Calculated properties

tetragonal ordered ZnTe0.5S0.5 (space group P-4m2) / hybrid DFT (HSE06) (remark: doubtful: it includes the strain energy of another functional's geometry) / formation energy referenced to the F-43m phases of ZnS and ZnTe: 64.47 meV atom⁻¹
Zn4TeS3 (space group P-43m) / r²SCAN+rVV10 / formation energy referenced to the F-43m phases of ZnS and ZnTe: 54.55 meV atom⁻¹